Computed values

GGA-PBEsol predicts that ordered Cs0.5K0.5HCl2 in I422 has a formation energy per atom of -1.33 eV/atom.
MACE-MPA-0 (machine-learned potential) predicts that Au3Ti4 in I4/mmm has a formation energy per atom of -0.39 eV/atom.
HSE06 hybrid DFT gives CoIr2Nb in P4/mmm (remark: doubtful: it includes the strain energy of another functional's geometry) a formation energy per atom of -0.43 eV/atom.
RPA@r²SCAN gives CoHgS2 in R-3m (remark: doubtful: it includes the strain energy of another functional's geometry) a formation energy per atom of -0.28 eV/atom.
MS1 gives ordered Cd0.75Hg0.25Te in Pc (remark: doubtful: it includes the strain energy of another functional's geometry) a formation energy per atom of -0.40 eV/atom.
vdW-DF3-opt2 predicts that AuAg4 in I4/mmm (remark: doubtful: it includes the strain energy of another functional's geometry) has a formation energy per atom of -0.02 eV/atom.
r2SCAN meta-GGA gives Hf3Sc5As8 in R-3m a formation energy per atom of -1.46 eV/atom.
r2SCAN meta-GGA predicts that InGa3As3P in R3m has a formation energy per atom of -0.43 eV/atom.
TM gives Ti2N2Se in P-3m1 a formation energy per atom of -1.37 eV/atom.
GGA-PBEsol gives HgNi6Mn in P-6m2 a formation energy per atom of 0.09 eV/atom.
GGA-PBEsol gives ZnIn4S3 in P2/c a formation energy per atom of -0.31 eV/atom.
r2SCAN meta-GGA predicts that MnFeSi2 in Fm-3m has a formation energy per atom of -0.17 eV/atom.
rVV10 predicts that Zn2CuPdBa4 in P-6m2 has a formation energy per atom of -0.32 eV/atom.
r2SCAN meta-GGA predicts that URb2O4 in Cmmm has a formation energy per atom of -2.76 eV/atom. When URb2O4 (I4/mmm) is measured, the formation enthalpy is -452 kcal/mol (298 K, solution-reaction calorimetry).
GGA-PBEsol gives Cu2Y2Zn in P4/mbm a formation energy per atom of -0.26 eV/atom.
SevenNet-l3i5 (machine-learned potential) predicts that Co2IrNi3Ga2 in P-4m2 has a formation energy per atom of -0.16 eV/atom.
HSE06 hybrid DFT predicts that Ag5Pd4 in Immm has a formation energy per atom of -0.11 eV/atom.
HSE06 hybrid DFT predicts that PbZnCe in P6_3/mmc (remark: doubtful: it includes the strain energy of another functional's geometry) has a formation energy per atom of -0.43 eV/atom.
TM predicts that NiCoGe2 in P2_1/m (remark: doubtful: it includes the strain energy of another functional's geometry) has a formation energy per atom of -0.26 eV/atom.
GGA-PBEsol gives AlMg2O4 in I4/mmm a formation energy per atom of -2.37 eV/atom.
PET-OMat-S (machine-learned potential) gives WRhNiAg in P4mm a formation energy per atom of 0.28 eV/atom.
rMS-RPBEl predicts that Ni3CrV4 in P4/mmm (remark: doubtful: it includes the strain energy of another functional's geometry) has a formation energy per atom of -0.04 eV/atom.
r2SCAN meta-GGA gives Ca2AsH in P4/nmm a formation energy per atom of -1.12 eV/atom.
r2SCAN meta-GGA gives Sc2Ca3O6 in I4/mmm a formation energy per atom of -3.37 eV/atom.
PET-OMat-S (machine-learned potential) predicts that Li2HPSe4 in P1 has a formation energy per atom of -0.51 eV/atom.
SCAN gives YbSb2O4I in P4/mmm (remark: doubtful: it includes the strain energy of another functional's geometry) a formation energy per atom of -1.90 eV/atom.
PET-OMAD-S (machine-learned potential) gives ordered Hf0.2Ti0.8SeTe in P3m1 (remark: doubtful: it includes the strain energy of another functional's geometry) a formation energy per atom of -0.93 eV/atom.
SOGGA11 predicts that In4GaP4Bi in R3m has a formation energy per atom of -0.09 eV/atom.
PET-MAD-S 1.6 (machine-learned potential) gives ordered Ga0.8Al0.2P0.6Sb0.4 in Imm2 a formation energy per atom of -0.37 eV/atom.
vdW-DF2 predicts that Sn3Te4 in C2/m (remark: doubtful: it relaxed to a cell whose proportions differ from the given one's by over 8%) has a formation energy per atom of -0.22 eV/atom.
r2SCAN meta-GGA predicts that Pd2NiSi2 in P3m1 (remark: doubtful: it includes the strain energy of another functional's geometry) has a formation energy per atom of -0.09 eV/atom.
PET-OMat-S (machine-learned potential) gives Pd5Pt2Fe3 in P4/mmm a formation energy per atom of -0.09 eV/atom.